Within r²SCAN, Ru in Fm3̄m (under a constant hydrostatic pressure of 8 GPa, in tension along [100], other stresses relaxed, stress and strain counted from the hydrostatic state) is found to have a transverse strain perpendicular to the loading direction and to [010] at 1% tensile strain of -0.3 %, a transverse strain perpendicular to the loading direction and to [010] at 2.5% tensile strain of -0.8 %, a transverse strain perpendicular to the loading direction and to [010] at 5% tensile strain of -1.5 % and a transverse strain perpendicular to the loading direction and to [010] at 7.5% tensile strain of -2.1 %.
A periodically ordered alloy containing 1 Al_In per 8 In lattice sites in InP in F4̄3m (neutral In7AlP8 cell of symmetry F-43m, in tension along [111], other stresses relaxed) was studied in r²SCAN, where its lateral strain in the [11̄0] direction at 1% elongation equals -0.2 %, its lateral strain in the [11̄0] direction at 2.5% elongation equals -0.5 %, its lateral strain in the [11̄0] direction at 5% elongation equals -1.0 %, its lateral strain in the [11̄0] direction at 7.5% elongation equals -1.4 %, its lateral strain in the [11̄0] direction at 10% elongation equals -1.7 % and its lateral strain in the [11̄0] direction at 12.5% elongation equals -1.9 %.
SiC in F4̄3m (in compression along [100], other stresses relaxed) was studied in r²SCAN, where its transverse strain ε_[010] under an applied compressive strain of 24% equals 8.4 %, its transverse strain ε_[010] under an applied compressive strain of 26% equals 9.4 %, its transverse strain ε_[010] under an applied compressive strain of 28% equals 10.3 % and its transverse strain ε_[010] under an applied compressive strain of 30% equals 11.2 %.
ZnTe in F4̄3m (in tension along [110], other stresses relaxed) was studied in r²SCAN, where its lateral strain in the [001] direction at 1% elongation equals -0.5 %, its lateral strain in the [001] direction at 2.5% elongation equals -1.4 %, its lateral strain in the [001] direction at 5% elongation equals -2.8 %, its lateral strain in the [001] direction at 7.5% elongation equals -4.3 %, its lateral strain in the [001] direction at 10% elongation equals -5.7 % and its lateral strain in the [001] direction at 12.5% elongation equals -7.5 %.
Within r²SCAN, a periodically ordered alloy containing 1 Cu_W per 16 W lattice sites in W in Im3̄m (neutral W15Cu cell of symmetry Pm-3m, in tension along [100], other stresses relaxed) is found to have a lateral strain in the [010] direction at 1% elongation of -0.3 %, a lateral strain in the [010] direction at 2.5% elongation of -0.7 %, a lateral strain in the [010] direction at 5% elongation of -1.4 %, a lateral strain in the [010] direction at 7.5% elongation of -2.2 %, a lateral strain in the [010] direction at 10% elongation of -3.0 % and a lateral strain in the [010] direction at 12.5% elongation of -3.9 %.
Within r²SCAN, Ge₃N₄ in P6₃/m (β-Si3N4-type structure, in tension along [10-10], other stresses relaxed) is found to have a lateral strain in the [0001] direction at 1% elongation of -0.1 %, a lateral strain in the [0001] direction at 2.5% elongation of -0.3 %, a lateral strain in the [0001] direction at 5% elongation of -0.5 %, a lateral strain in the [0001] direction at 7.5% elongation of -0.7 %, a lateral strain in the [0001] direction at 10% elongation of -0.8 % and a lateral strain in the [0001] direction at 12.5% elongation of -1.0 %.
Within r²SCAN, ZrC in Fm-3m (in tension along [100], other stresses relaxed) (remark: past the first instability in r2SCAN) is found to have a lateral strain in the [010] direction at 25% elongation of -2.7 % and a lateral strain in the [010] direction at 27.5% elongation of -2.9 %.
A periodically ordered alloy containing 1 Se_Si per 16 Si lattice sites in Si in Fd3̄m (neutral Si15Se cell of symmetry R3m, in tension along [111], other stresses relaxed) was studied in r²SCAN (remark: the cell distorts with no load, and only one orientation of that was followed; a metastable form, as the cell has a lower one with no load), where its lateral strain in the [11̄0] direction at 1% elongation equals -0.2 %, its lateral strain in the [11̄0] direction at 2.5% elongation equals -0.5 %, its lateral strain in the [11̄0] direction at 5% elongation equals -0.9 %, its lateral strain in the [11̄0] direction at 7.5% elongation equals -1.3 %, its lateral strain in the [11̄0] direction at 10% elongation equals -1.6 % and its lateral strain in the [11̄0] direction at 12.5% elongation equals -1.8 %.
InAs in F4̄3m (under a constant hydrostatic pressure of 4 GPa, in tension along [111], other stresses relaxed, stress and strain counted from the hydrostatic state) was studied in r²SCAN, where its transverse strain perpendicular to the loading direction and to [11̄0] at 25% tensile strain equals -3.2 %.
Al₃Sc in Pm3̄m (L12 structure, under a constant hydrostatic pressure of 8 GPa, in tension along [100], other stresses relaxed, stress and strain counted from the hydrostatic state) was studied in r²SCAN, where its lateral strain in the [010] direction at 1% elongation equals -0.2 %, its lateral strain in the [010] direction at 2.5% elongation equals -0.4 %, its lateral strain in the [010] direction at 5% elongation equals -0.8 %, its lateral strain in the [010] direction at 7.5% elongation equals -1.2 %, its lateral strain in the [010] direction at 10% elongation equals -1.6 % and its lateral strain in the [010] direction at 12.5% elongation equals -2.0 %.
NbAl₃ in I4/mmm (D022 structure, under a constant hydrostatic tension of 2 GPa, in tension along [100], other stresses relaxed, stress and strain counted from the hydrostatic state) was studied in r²SCAN (remark: past the first instability in r2SCAN), where its lateral strain in the [010] direction at 15% elongation equals -5.2 %, its lateral strain in the [010] direction at 15.7% elongation equals -5.8 %, its lateral strain in the [010] direction at 16.2% elongation equals -6.3 %, its lateral strain in the [010] direction at 16.9% elongation equals -7.0 % and its lateral strain in the [010] direction at 17.5% elongation equals -8.6 %.
Within r²SCAN, BeTe in F4̄3m (in tension along [100], other stresses relaxed) is found to have a lateral strain in the [010] direction at 1% elongation of -0.3 %, a lateral strain in the [010] direction at 2.5% elongation of -0.7 %, a lateral strain in the [010] direction at 5% elongation of -1.2 %, a lateral strain in the [010] direction at 7.5% elongation of -1.7 %, a lateral strain in the [010] direction at 10% elongation of -2.1 % and a lateral strain in the [010] direction at 12.5% elongation of -2.5 %.
CdS in F4̄3m (in tension along [100], other stresses relaxed) was studied in r²SCAN, where its transverse strain perpendicular to the loading direction and to [010] at 15% tensile strain equals -5.9 %, its transverse strain perpendicular to the loading direction and to [010] at 17.5% tensile strain equals -6.7 %, its transverse strain perpendicular to the loading direction and to [010] at 20% tensile strain equals -7.4 % and its transverse strain perpendicular to the loading direction and to [010] at 22.5% tensile strain equals -8.1 %.
Mo₅Si₃ in I4/mcm (W5Si3-type structure, in tension along [110], other stresses relaxed) was studied in r²SCAN, where its transverse strain perpendicular to the loading direction and to [001] at 1% tensile strain equals -0.3 %, its transverse strain perpendicular to the loading direction and to [001] at 2.5% tensile strain equals -0.7 %, its transverse strain perpendicular to the loading direction and to [001] at 5% tensile strain equals -1.3 %, its transverse strain perpendicular to the loading direction and to [001] at 7.5% tensile strain equals -2.0 % and its transverse strain perpendicular to the loading direction and to [001] at 10% tensile strain equals -2.7 %.
PtAl2 in Fm-3m (fluorite-type structure, in compression along [111], other stresses relaxed) was studied in r²SCAN, where its lateral strain ε_lat normal to the plane containing the load axis and [11̄0] at 0.8% longitudinal compressive strain equals 0.3 %, its lateral strain ε_lat normal to the plane containing the load axis and [11̄0] at 2% longitudinal compressive strain equals 0.7 %, its lateral strain ε_lat normal to the plane containing the load axis and [11̄0] at 4% longitudinal compressive strain equals 1.4 % and its lateral strain ε_lat normal to the plane containing the load axis and [11̄0] at 6% longitudinal compressive strain equals 2.1 %.
ZnS in P63mc (wurtzite structure, in tension along [10-10], other stresses relaxed) was studied in r²SCAN, where its transverse strain perpendicular to the loading direction and to [1̄21̄0] at 1% tensile strain equals -0.2 %, its transverse strain perpendicular to the loading direction and to [1̄21̄0] at 2.5% tensile strain equals -0.5 %, its transverse strain perpendicular to the loading direction and to [1̄21̄0] at 5% tensile strain equals -1.0 %, its transverse strain perpendicular to the loading direction and to [1̄21̄0] at 7.5% tensile strain equals -1.6 %, its transverse strain perpendicular to the loading direction and to [1̄21̄0] at 10% tensile strain equals -2.2 % and its transverse strain perpendicular to the loading direction and to [1̄21̄0] at 12.5% tensile strain equals -2.7 %.